SevenNet-l3i5 (machine-learned potential) gives Bi2Zn2Ca (P-3m1) a formation enthalpy of -0.27 eV/atom.
LDA gives Pd2LaGeSb (P4/nmm) a theoretical band gap of 0.00 eV.
LDA predicts that a VLaO4(100) slab (P4/nbm) (11.5 Å film) (remark: doubtful: it includes the strain energy of another functional's geometry) has a surface energy σ of 0.71 J/m^2.
PBEsol gives SnZrPtSTe4Se (Cm) a mass per unit volume of 7.301 g/cm3, an average nearest-neighbor distance of 2.647 Å, a lattice constant a of 19.56 Å, a lattice parameter b of 3.896 Å, a c-axis length of 6.129 Å and a lattice angle β of the conventional cell of 91.70 deg.
PET-OMat-S (machine-learned potential) gives a neutral titanium monovacancy (VTi) (site 1 of 2) in Al7CoTa2Ti2 (Imm2) (24-atom cell, from the pure elements) an E_form of 2.13 eV.
PET-OMat-S (machine-learned potential) gives Ni2Co2RuFe3 (Fmm2) an average volume per atom of 11.4 Å3/atom.
HISS gives a CrV8(101) slab (I4/mmm) (8.4 Å film) an electron work function of 3.60 eV.
HSE06 gives a lead substitutional on indium (PbIn) (12-fold site) in In5AuLa (P4/mmm) (1 in 20) a density of states within about 0.4 eV of the Fermi energy of 0.385 states/eV per atom.
HSE06 gives a neutral B vacancy in Ga2Al3BN6 (R3) (48-atom cell, from the pure elements) an E_form of 8.31 eV.
r²SCAN+SOC gives As substituting for Sn in CaMgSn (P4/nmm) (1 in 8) (remark: doubtful: it includes the strain energy of another functional's geometry) a ΔE_sub of -0.49 eV.
PBEsol predicts that Sn2ZnBeAs4 (I-4) has a Debye temperature derived from elastic moduli of 303.4 K.
LDA gives Ba2SeH2 (I4/mmm) a bulk modulus B of 45 GPa.
HSE06 gives a Zr6N5(110) slab (C2/m) (13.9 Å film) an electron work function of 3.30 eV.
r²SCAN gives a neutral La-on-In antisite (11-fold site) in LaRuIn5 (P4/mmm) (28-atom cell) a density of states within about 0.4 eV of the Fermi energy of 0.432 states/eV per atom.
MS-PBEl predicts that a two-dimensional crystal of ReWS4 (Cm) (1 layer) (remark: doubtful: it includes the strain energy of another functional's geometry) has a formation enthalpy of -0.43 eV/atom.
PBEsol+D3(BJ) predicts that Sr2RbCsCl6 (Cmmm) has an average volume per atom of 32.1 Å3/atom.